DFT results

[r²SCAN] BaCu9Al2 (I41/amd): shear modulus = 36 GPa, Young's modulus = 96 GPa
[r²SCAN] potassium lanthanum gold oxide (KLa2AuO4) (P-3m1): hole self-trapping energy = 0.66 eV, depth of the self-trapped hole's level = 1.45 eV
[r²SCAN] bismuth rhodium oxide (BiRh3O6) (C2/m): mean surface energy of the equilibrium shape = 1.02 J/m², share of the equilibrium shape on its main form of face = 26 %, flatness of the equilibrium shape = 1.71, elongation of the equilibrium shape = 1.03, sphericity of the equilibrium shape = 0.88, formation energy of a 5 nm particle = -0.796 eV per atom
[r2SCANh] LiN4Si6 (Cc): calculated least direct gap = 2.43 eV, density = 2.69 g/cm³, energy above competing phases = 63 meV/atom
[r²SCAN] tantalum nickel arsenide (TaNiAs) (Pnma), (210) surface plane, spin-restricted: surface energy = 1.4 J/m²
[r2SCAN+rVV10] Ag2HgSiTe4 (I-4): density = 6.38 g/cm³, energy above competing phases = 10 meV/atom, cohesive energy = 2.84 eV/atom
[r²SCAN] Pd5AgSe (P4/mmm): volume = 16 Å³ per atom
[HSE06] F18Hg2PdSb2 (P-3): calculated band gap = 4.1 eV
[r²SCAN] indium tantalum selenide (InTaSe2) (P-6m2), (0001) surface plane (remark: on the In side of (0001), nearest to In): barrier to splitting gaseous H2 in r2SCAN = 1.38 eV, transition-state energy for splitting H2 in r2SCAN = 1.38 eV, energy of H2's fragments side by side in r2SCAN = 1.11 eV
[r²SCAN] magnesium cadmium zinc arsenide (MgCdZnAs2) (P3m1): binding energy of a hydrogen-like donor = 1.9 meV, orbital radius of a hydrogen-like donor = 95.6 Å, static permittivity that screens a point charge = 40.0
[RPBE] Ac-Pd-In compound AcPdIn (Pnma), (210) surface plane: adsorption energy of C by RPBE = 3.38 eV, adsorption energy of CH3 by RPBE = 0.72 eV, adsorption energy of C less that of CH3 by RPBE = 2.66 eV
[r²SCAN] Ga15GeIr16Os16Ti16 (Cm): density = 14.67 g/cm³, energy above competing phases = 11 meV/atom, cohesive energy = 6.42 eV/atom, states at Fermi level = 0.15 per eV per atom
[r²SCAN] niobium nickel silicide (Nb2Ni3Si) (R-3m): density = 8.36 g/cm³, energy above competing phases = 4 meV/atom, cohesive energy = 5.76 eV/atom, states at Fermi level = 0.54 per eV per atom
[r²SCAN] Hf-Re compound HfRe (Pm-3m), (210) surface plane: surface energy = 2.9 J/m²
[r²SCAN] Y-Sc-Mg compound YScMg14 (Amm2): bulk modulus = 42 GPa
[r²SCAN] titanium iron cobalt nitride (TiFe3Co2N) (P4/mmm): net magnetic moment = 1.8 μB per atom
[r²SCAN] beryllium scandium nitride (Be3ScN3) (R-3): formation energy = -1.4 eV per atom
[r²SCAN] Al3F11H4Rb6 (P-42m): formation energy = -2.6 eV per atom
[r²SCAN] NaTaS2 (P63/mmc): density = 6.15 g/cm³, energy above competing phases = 198 meV/atom, cohesive energy = 4.91 eV/atom, states at Fermi level = 0.40 per eV per atom
[r²SCAN] manganese ruthenium silicide (Mn2Ru3Si) (Immm), (010) surface plane, slab: large: adsorption energy of N by r2SCAN = -1.06 eV, adsorption energy of O by r2SCAN = -0.48 eV, adsorption energy of N less that of O by r2SCAN = -0.58 eV
[HSE06] HgW4S8 (R-3m): calculated band gap = 0.1 eV
[r²SCAN] Sm2ScSi2 (P4/mbm): shear modulus = 61 GPa, Young's modulus = 146 GPa
[HSE06] BeCa6La14O42Sn7 (P1): formation energy = -2.9 eV per atom
[SCAN] hafnium oxide (Hf12O23) (P1): calculated band gap = 1.7 eV
[r²SCAN] Na-Pt compound NaPt (P-6m2): shear modulus = 42 GPa, Young's modulus = 110 GPa
[HSE06+D3] Cu2SiSeS2 (Cmc21): formation energy = -0.5 eV per atom
[r2SCAN+rVV10] ordered Mg0.5Hg0.5Te (P-4m2): volume = 34 Å³ per atom
[r2SCAN+D4] V3Se3I (P3m1): bulk modulus = 38 GPa
[r2SCAN+rVV10] potassium indium selenide (KInSe) (P6_3mc): net magnetic moment = 0.0 μB per atom
[r²SCAN] strontium actinium oxide (SrAc2O4) (I-42d): formation energy = -3.3 eV per atom
[r2SCAN+rVV10] lead hafnium oxide (Pb2HfO6) (Pbcn): volume = 13 Å³ per atom
[r2SCAN+rVV10] I2TaTe2 (C2/m), (100) surface plane: surface energy = 0.2 J/m²